Formula & Case & Theory & Remark & Result \\
\hline
interstitial H near the interface of amorphous Al2O3 on ZnO(11-20) & 1.8 Å into the amorphous Al2O3 from interface 1, bonded to 1 O at charge +1, bonded to 1 Al at charge -1 & HSE & one site in one model; one charge is only metastable; not converged with the cell's size; this method missed its lab check & transition level above valence band of amorphous Al2O3 (+1/-1) 3.48 eV; transition level below conduction band of amorphous Al2O3 (+1/-1) 1.96 eV \\
vacant O site with 2 N occupying 2 adjacent O sites, near the amorphous Al2O3/amorphous SiO2 interface & in the amorphous Al2O3, 0.6 Å away from interface 1 & TASK & one site in one model; the glass itself may hold the carrier; involves a charge at which two N have bonded as N2 or its anion; the defect moves or rebonds away from this site; includes a wider rearrangement of the stack; an unsure charge correction; the same calculation in HSE06 missed its lab check & transition level above valence band of amorphous Al2O3 (+3/0) 0.99 eV \\
In-vacancy defect close to the Al2O3-on-In0.5Ga0.5As(001) interface (In0.5Ga0.5As termination: As) & 8.4 Å into In0.5Ga0.5As from interface 2, lower As-terminated (001) In0.5Ga0.5As against Al2O3, site bonded to 4 As & HSE & one site in one model; one charge is only metastable; the defect moves or rebonds away from this site; not converged with the cell's size; this method missed its lab check & transition level above valence band of amorphous Al2O3 (+1/0) 4.33 eV; transition level below conduction band of amorphous Al2O3 (+1/0) 1.11 eV \\
interstitial H near the interface of amorphous Al2O3 on monolayer MoS2 & 0.3 Å into the monolayer MoS2 from interface 2, bonded to 1 O at charge +1, bonded to 1 S at charge -1 & HSE06+D3(BJ) & one site in one model; one charge is only metastable; includes a wider rearrangement of the stack; its depth differs with its charge; this method missed its lab check & transition level above valence band of amorphous Al2O3 (+1/-1) 4.65 eV; transition level below conduction band of amorphous Al2O3 (+1/-1) 0.79 eV \\
O vacancy near the a-Al2O3/SnO(001) interface & site in the amorphous Al2O3 film, 0.8 Å off interface 2, CN = 2 (Al) & HSE06+D3(BJ) & one site in one model; one charge is only metastable; includes a wider rearrangement of the stack; not converged with the cell's size; a lower structure may be missing; this method missed its lab check & transition level above valence band of amorphous Al2O3 (+2/0) 3.34 eV; transition level below conduction band of amorphous Al2O3 (+2/0) 2.09 eV \\
C at an interstitial site near the interface between (0001)-oriented 4H-SiC and its Al2O3 overlayer & 4H-SiC(000-1)/a-Al2O3, C face, interface 2, 4.4 Å into a-Al2O3, with 1 Al + 2 O nearest neighbours in charge state +2 and 3 Al + 1 O in charge state -2 & HSE & one site in one model; a metastable level; includes a wider rearrangement of the stack; not converged with the cell's size; this method missed its lab check & transition level above valence band of amorphous Al2O3 (+1/0) 2.99 eV; transition level below conduction band of amorphous Al2O3 (+1/0) 2.45 eV \\
N_O defect near the interface between amorphous Al2O3 and the amorphous In3GaZn2O8 beneath it & site in the amorphous Al2O3 film, 5.3 Å off interface 1, CN = 4 (Al) & HSE & one site in one model; this method missed its lab check & transition level above valence band of amorphous Al2O3 (0/-1) 2.10 eV; transition level below conduction band of amorphous Al2O3 (0/-1) 3.34 eV \\
N_O defect near the interface between amorphous Al2O3 and the amorphous InGaZn4O7 beneath it & site in the amorphous InGaZn4O7 film, 2.2 Å off interface 1, CN = 4 (Zn) & HSE & one site in one model; includes a wider rearrangement of the stack; this method missed its lab check & transition level above valence band of amorphous Al2O3 (+4/0) 1.23 eV; transition level below conduction band of amorphous Al2O3 (+4/0) 4.21 eV \\